{"compound": "ordered InSe0.5S0.5", "space_group": "P-3m1", "system": "+1% biaxial strain in the (0001) plane, other dimensions held", "method": "PBEsol+D3(BJ)", "harmonic average of the effective mass of holes over crystal directions [m₀]": 0.134, "energy relative to the unstrained structure [meV per atom]": 1.929, "⟨σ∥⟩ (tension positive) [GPa]": 0.963}
{"compound": "BaCoC2O6", "space_group": "C2/m", "method": "PBE+U", "largest atomic spin magnetic moment [Bohr magnetons]": 2.760}
{"compound": "AuSn8Sb", "space_group": "C222", "method": "MACE-MPA-0 (machine-learned potential)", "formation energy per atom [eV/atom]": 0.01}
{"compound": "GeSi2O6", "space_group": "C2", "method": "DFT-PBE", "remark": "doubtful", "harmonic average of the effective mass of holes over crystal directions [m₀]": 3.362}